DFT results

Within optB88-vdW on rev-vdW-DF2 geometries, an ordered monolayer of the phosphonic acid C11H25O3P (R-PO(OH)2 → RPO3H* + ½ H2, R = undecyl) on bare Ir(111) (3.93 molecules per nm², 1 per cell) (remark: not checked against measurements; noisy by about 0.05 eV) is found to have a work function of the uncoated surface of 5.77 eV.